HSE06+D3(BJ) predicts that monoclinic La<sub>3</sub>Y<sub>2</sub>Se<sub>6</sub> (space group C2/m, No. 12) has a DOS within ~0.4 eV of E<sub>F</sub> of 0.258 states/eV per atom. DFT-PBEsol predicts that neutral Hf<sub>i</sub> in tetragonal MgScHfFe (space group P4mm, No. 99) (32-atom supercell) (remark: doubtful: a label or description may not fit the structure that was computed) has a DOS within ~0.4 eV of E<sub>F</sub> of 0.840 states/eV per atom.